Computed values

PBEsol gives CsAsH$_2$ (Cm) (remark: without LO-TO splitting) a highest Γ-point phonon frequency of 2064 cm^-1.
MACE-MPA-0 (machine-learned potential) gives SrGa2O4 (Pnma) (remark: without LO-TO splitting) a highest Γ-point phonon frequency of 593 cm^-1.
AM05 gives NiAs-type MgTe (P6$_3$/mmc) (biaxially strained by +0.5% in the (0001) plane) (remark: without LO-TO splitting) a highest Γ-point phonon frequency of 304 cm^-1.
r2SCAN gives lithium niobite (NbLiO$_2$) (under uniaxial strain of -2% in the [11-20] direction) (remark: without LO-TO splitting) a highest Γ-point phonon frequency of 725 cm^-1.
SevenNet-0 (machine-learned potential) predicts that Al$_2$PdHf (P4/mmm) (cell parameters taken from HfPdGa$_2$) (remark: without LO-TO splitting) has a highest Γ-point phonon frequency of 275 cm^-1.
r2SCAN+D3(BJ) gives CaSnSeO6 (P312) (remark: without LO-TO splitting) a highest Γ-point phonon frequency of 687 cm^-1.
PBEsol gives Au$_6$PdCd (I4/mmm) (remark: without LO-TO splitting) a highest Γ-point phonon frequency of 164 cm^-1.
LDA predicts that AlGaPSb (R3m) (remark: without LO-TO splitting) has a highest Γ-point phonon frequency of 385 cm^-1.
LDA gives NaSbOCl$_4$ (C2/m) (remark: without LO-TO splitting) a highest Γ-point phonon frequency of 767 cm^-1.
r2SCAN+D3(BJ) gives Te$_2$Se (P6$_3$mc) (under uniaxial strain of +3% in the [1-100] direction, other dimensions fixed) (remark: without LO-TO splitting) a highest Γ-point phonon frequency of 196 cm^-1.
HSE06+D3(BJ) gives ZrSn2S4Se2 (Cm) (-0.75% biaxial strain in the (010) plane) (remark: without LO-TO splitting) a highest Γ-point phonon frequency of 346 cm^-1.
HSE06 predicts that CrV$_3$ (Immm) (remark: without LO-TO splitting) has a highest Γ-point phonon frequency of 305 cm^-1.
PBEsol gives AcZn2VN4 (I-42m) (remark: without LO-TO splitting) a highest Γ-point phonon frequency of 778 cm^-1.
r2SCAN gives epsilon-InAu$_3$ (biaxially strained by +1.5% in the (001) plane) (remark: without LO-TO splitting) a highest Γ-point phonon frequency of 145 cm^-1.
HSE06 predicts that monoclinic Al1 Ga1 In4 N6 (Pm) (+2% axial strain along [100] at fixed cross-section) (remark: without LO-TO splitting) has a highest Γ-point phonon frequency of 677 cm^-1.
MACE-MPA-0+D3(BJ) (machine-learned potential) predicts that Lu$_2$S$_2$BrI (Pmm2) (remark: without LO-TO splitting) has a highest Γ-point phonon frequency of 310 cm^-1.